formula, space group, system, functional, remark, result
wurtzite GaN, P63mc, "Be on Ga's site next to Fe on Ga's site, charge 0, spin 3, about C1 symmetry, nucleus: Ga with 4 N at 1.93 to 1.95 Å, 4.5 Å from the atom with the most spin", r²SCAN on HSE06 geometries, a state with opposed spins is lower; not HSE06's ground state, quadrupole coupling eQVzz/h of ⁶⁹Ga 13.6 MHz; net spin on the atom (in its Voronoi cell) -0.006 electrons
β-gallia, -, "Be-vacancy pair (Be_Ga–Vac_Ga), charge -1, spin 1/2, on the Ga site with 4 O at a mean 1.84 Å and the Ga site with 6 O at a mean 2.00 Å, about C1 symmetry, nucleus: Ga with 5 O at 1.87 to 1.99 Å, part of the defect, 3.3 Å from the atom with the most spin", DD-PBE0 on HSE06 geometries, "this charge is never the stable one; the ground state is unsure; the sign means little, as η is near 1", quadrupole coupling eQVzz/h of ⁶⁹Ga 30.9 MHz